compound, space group, case, functional, remark, result
MnCoF4, "Cmmm, no. 65", -, PET-OMat-S (machine-learned potential), not the ground state, cell volume per atom 12.9 A^3/atom
VSe2, "P-3m1, no. 164", "sheet, 4L", vdW-DF-cx, -, net spin moment 0.13 μB/atom
HfTa2C3, I4/mmm, "(001) surface, 13.5 Å film", vdW-DF-cx, -, work function Φ 3.81 eV
Pb2HfTiO6, I4/m, -, GGA-PBEsol, doubtful, conduction-band effective mass 0.81 m_0
Co2Al5, P63/mmc, "neutral Co interstitial, 28-atom cell, Co-rich", GGA-PBEsol, -, formation energy E_f 0.63 eV
ordered Sn0.75Ge0.25Se, -, sheet, GGA-PBEsol, -, enthalpy of mixing from the two-dimensional end members GeSe and SnSe of the same structure type 8.165 meV/atom
HfZr3Se8, P-3m1, "sheet, 1 layer", DFT-LDA, -, electron affinity 5.43 eV
GaAl5N6, -, "(10-10) film, ~9 Å slab cut parallel to {11-20} of the hexagonal parent structure, with Sc occupying the outermost Al sites", HSE, -, E_vac − E_VBM 4.45 eV
rutile IrO2, -, "(100) face, d_slab = 6.7 Å", GGA-PBE, doubtful: it includes the strain energy of another functional's geometry, surface energy σ 2.03 J/m^2
ordered Ge0.25Si0.75O2, "C2/m, no. 12", "Si-site Ga (site 2 of 2), site fraction 1/9", DFT-LDA, -, unit-cell parameter a 8.500 Å; b-axis lattice constant 5.487 Å; unit cell dimension c 4.249 Å; ⟨d⟩ from the doped site to its 6 NNs 1.911 Å; volume change per atom 2.278 %
TiSiO4, "Cmmm, no. 65", "neutral missing Si atom, 24-atom supercell", DFT-LDA, "doubtful: the moment doesn't fit the electron count, so bands are partly filled on this k-mesh", total spin magnetic moment of the cell 3.637 Bohr magnetons; maximum site-projected spin moment 0.707 Bohr magnetons
MoCoSi, "F-43m, no. 216", "(110) face, d_slab = 9.8 Å", r²SCAN, -, work function Φ 4.73 eV